First-principles data

formula & symmetry & case & functional & d$_{min}$(Ir–Ir) [Å] & minimum Ir–Al nearest-neighbor distance [Å] & d$_{min}$(Al–Al) [Å] \\
\hline
IrAl & Pm-3m & randomly placed Al atoms on Ir sites, 6.1 per 100 lattice sites, or 12% of the Ir sites & DFT (PBEsol) & 2.96 & 2.51 & 2.60 \\